Computed values

| formula | symmetry | method | result |
|---|---|---|---|
| BaH2TeO2F4 | Pmn21 | r2SCAN | root-mean-square displacement of Ba along one axis at 0 K 0.041 Å; root-mean-square displacement of H along one axis at 0 K 0.139 Å; root-mean-square displacement of Te along one axis at 0 K 0.038 Å; root-mean-square displacement of O along one axis at 0 K 0.064 Å; root-mean-square displacement of F along one axis at 0 K 0.073 Å |
| Ba2CuO4 | I4/mmm | r2SCAN | root-mean-square displacement of Ba along one axis at 0 K 0.035 Å; root-mean-square displacement of Cu along one axis at 0 K 0.037 Å; root-mean-square displacement of O along one axis at 0 K 0.063 Å |
| AgInP2Se6 | P-31c | r²SCAN+rVV10 | root-mean-square displacement of Ag along one axis at 0 K 0.061 Å; root-mean-square displacement of In along one axis at 0 K 0.044 Å; root-mean-square displacement of P along one axis at 0 K 0.047 Å; root-mean-square displacement of Se along one axis at 0 K 0.047 Å |
| Pd2YB2C | I4/mmm | r2SCAN | root-mean-square displacement of Y along one axis at 0 K 0.041 Å; root-mean-square displacement of Pd along one axis at 0 K 0.036 Å; root-mean-square displacement of B along one axis at 0 K 0.065 Å; root-mean-square displacement of C along one axis at 0 K 0.062 Å |
| ZnInGaTe4 | I-4 | r²SCAN+rVV10 | root-mean-square displacement of Zn along one axis at 0 K 0.051 Å; root-mean-square displacement of In along one axis at 0 K 0.043 Å; root-mean-square displacement of Ga along one axis at 0 K 0.046 Å; root-mean-square displacement of Te along one axis at 0 K 0.041 Å |
| Cd4TeSeS2 | I-42m | r²SCAN+rVV10 | root-mean-square displacement of Cd along one axis at 0 K 0.048 Å; root-mean-square displacement of Te along one axis at 0 K 0.042 Å; root-mean-square displacement of Se along one axis at 0 K 0.046 Å; root-mean-square displacement of S along one axis at 0 K 0.054 Å |
| Rb2Te2 | Pbam | r²SCAN+rVV10 | root-mean-square displacement of Rb along one axis at 0 K 0.055 Å; root-mean-square displacement of Te along one axis at 0 K 0.047 Å |
| K6Si2O7 | P21/c | r2SCAN | root-mean-square displacement of K along one axis at 0 K 0.060 Å; root-mean-square displacement of Si along one axis at 0 K 0.045 Å; root-mean-square displacement of O along one axis at 0 K 0.068 Å |
| InGeS3 | P-31m | r²SCAN+rVV10 | root-mean-square displacement of In along one axis at 0 K 0.042 Å; root-mean-square displacement of Ge along one axis at 0 K 0.041 Å; root-mean-square displacement of S along one axis at 0 K 0.052 Å |
| Sn2CaF6 | C2/c | r2SCAN | root-mean-square displacement of Ca along one axis at 0 K 0.051 Å; root-mean-square displacement of Sn along one axis at 0 K 0.043 Å; root-mean-square displacement of F along one axis at 0 K 0.069 Å |
| Ba2GeS3F2 | Pnma | r2SCAN | root-mean-square displacement of Ba along one axis at 0 K 0.038 Å; root-mean-square displacement of Ge along one axis at 0 K 0.042 Å; root-mean-square displacement of S along one axis at 0 K 0.056 Å; root-mean-square displacement of F along one axis at 0 K 0.066 Å |
| WK2Br6 | I4/m | r²SCAN+U+rVV10 | root-mean-square displacement of K along one axis at 0 K 0.076 Å; root-mean-square displacement of W along one axis at 0 K 0.037 Å; root-mean-square displacement of Br along one axis at 0 K 0.054 Å |
| MnCa5Se6 | C2/m | r²SCAN+rVV10 | root-mean-square displacement of Ca along one axis at 0 K 0.051 Å; root-mean-square displacement of Mn along one axis at 0 K 0.057 Å; root-mean-square displacement of Se along one axis at 0 K 0.043 Å |
| W2Gd2O7 | I41/a | r²SCAN+U | root-mean-square displacement of Gd along one axis at 0 K 0.033 Å; root-mean-square displacement of W along one axis at 0 K 0.026 Å; root-mean-square displacement of O along one axis at 0 K 0.055 Å |
| ZnAgF6 | R-3 | r2SCAN | root-mean-square displacement of Ag along one axis at 0 K 0.035 Å; root-mean-square displacement of Zn along one axis at 0 K 0.043 Å; root-mean-square displacement of F along one axis at 0 K 0.067 Å |
| MoSBr | F-43m | r2SCAN | root-mean-square displacement of Mo along one axis at 0 K 0.033 Å; root-mean-square displacement of S along one axis at 0 K 0.046 Å; root-mean-square displacement of Br along one axis at 0 K 0.042 Å |
| Ta4Ba3O12 | Im-3m | r2SCAN | root-mean-square displacement of Ba along one axis at 0 K 0.033 Å; root-mean-square displacement of Ta along one axis at 0 K 0.025 Å; root-mean-square displacement of O along one axis at 0 K 0.054 Å |
| NbRbO3 | P4mm | r2SCAN | root-mean-square displacement of Rb along one axis at 0 K 0.047 Å; root-mean-square displacement of Nb along one axis at 0 K 0.035 Å; root-mean-square displacement of O along one axis at 0 K 0.063 Å |
| ordered In0.25Ga1.75O3 | P-1 | r2SCAN | root-mean-square displacement of In along one axis at 0 K 0.033 Å; root-mean-square displacement of Ga along one axis at 0 K 0.036 Å; root-mean-square displacement of O along one axis at 0 K 0.053 Å |
| AlMgLiF6 | P321 | r2SCAN | root-mean-square displacement of Li along one axis at 0 K 0.086 Å; root-mean-square displacement of Mg along one axis at 0 K 0.050 Å; root-mean-square displacement of Al along one axis at 0 K 0.044 Å; root-mean-square displacement of F along one axis at 0 K 0.058 Å |
| W2NiLi2O8 | P-1 | r²SCAN+U | root-mean-square displacement of Li along one axis at 0 K 0.085 Å; root-mean-square displacement of Ni along one axis at 0 K 0.040 Å; root-mean-square displacement of W along one axis at 0 K 0.027 Å; root-mean-square displacement of O along one axis at 0 K 0.054 Å |
| K3NpO4(O2) | P21/c | r2SCAN | root-mean-square displacement of K along one axis at 0 K 0.063 Å; root-mean-square displacement of Np along one axis at 0 K 0.031 Å; root-mean-square displacement of O along one axis at 0 K 0.067 Å |
| hauerite (MnS2) | Pa-3 | r2SCAN | root-mean-square displacement of Mn along one axis at 0 K 0.050 Å; root-mean-square displacement of S along one axis at 0 K 0.051 Å |
| 4H-MnBaO3 | - | r²SCAN+U | root-mean-square displacement of Ba along one axis at 0 K 0.035 Å; root-mean-square displacement of Mn along one axis at 0 K 0.034 Å; root-mean-square displacement of O along one axis at 0 K 0.055 Å |
| Cu2SrO4 | I41/a | r2SCAN | root-mean-square displacement of Sr along one axis at 0 K 0.039 Å; root-mean-square displacement of Cu along one axis at 0 K 0.037 Å; root-mean-square displacement of O along one axis at 0 K 0.055 Å |
| RhPS | P213 | r2SCAN | root-mean-square displacement of Rh along one axis at 0 K 0.030 Å; root-mean-square displacement of P along one axis at 0 K 0.041 Å; root-mean-square displacement of S along one axis at 0 K 0.041 Å |
| MnMg3O4 | Pmmm | r²SCAN+U | root-mean-square displacement of Mg along one axis at 0 K 0.048 Å; root-mean-square displacement of Mn along one axis at 0 K 0.040 Å; root-mean-square displacement of O along one axis at 0 K 0.052 Å |
| CrRbCl3 | C2/c | r²SCAN+U+rVV10 | root-mean-square displacement of Rb along one axis at 0 K 0.061 Å; root-mean-square displacement of Cr along one axis at 0 K 0.052 Å; root-mean-square displacement of Cl along one axis at 0 K 0.063 Å |
| Au3O4 | P21/c | r2SCAN | root-mean-square displacement of Au along one axis at 0 K 0.030 Å; root-mean-square displacement of O along one axis at 0 K 0.056 Å |
| rhombohedral Fe2S3O12 | - | r²SCAN+U | root-mean-square displacement of Fe along one axis at 0 K 0.041 Å; root-mean-square displacement of S along one axis at 0 K 0.041 Å; root-mean-square displacement of O along one axis at 0 K 0.063 Å |
| SrCaAuBi | F-43m | r²SCAN+rVV10 | root-mean-square displacement of Sr along one axis at 0 K 0.046 Å; root-mean-square displacement of Ca along one axis at 0 K 0.058 Å; root-mean-square displacement of Au along one axis at 0 K 0.053 Å; root-mean-square displacement of Bi along one axis at 0 K 0.037 Å |
| ZnAl2Te4 | I-4 | r²SCAN+rVV10 | root-mean-square displacement of Zn along one axis at 0 K 0.050 Å; root-mean-square displacement of Al along one axis at 0 K 0.054 Å; root-mean-square displacement of Te along one axis at 0 K 0.041 Å |